- a-InGaZnO4 (6.9 OH/nm²), reaction O-H* + Ru(tmm)(CO)3 → O-Ru(CO)3(tmm·H)* (Ru(tmm)(CO)3 = tricarbonyl(trimethylenemethane)ruthenium), 1.16 nm² cell, gas at 10 Pa: transition-state theory on optB88-vdW//r2SCAN+rVV10 (remark: r2SCAN+rVV10 missed its lab check on sticking probabilities; a lower path may exist; one patch of a glass that a learned potential made; the saddle may be that of another motion; the slab has a lower form) Arrhenius activation energy of the reaction from the adsorbed state at 250 °C 1.07 eV, log10 of the forward rate constant from the adsorbed state (s⁻¹) at 250 °C 2.1, log10 of the rate constant of the reverse reaction in s⁻¹ at 250 °C 3.4, base-10 logarithm of the per-site forward rate in s⁻¹ at 250 °C, assuming no reverse reaction -2.8
- Mo(110) with adsorbed SiI(CH3)2: r2SCAN+rVV10//rev-vdW-DF2 (remark: the same calculation in rev-vdW-DF2 missed its lab check; some starts fell apart, so it may be short-lived) reaction energy of formation from gaseous CH4, SiH4, HI and H2 -0.43 eV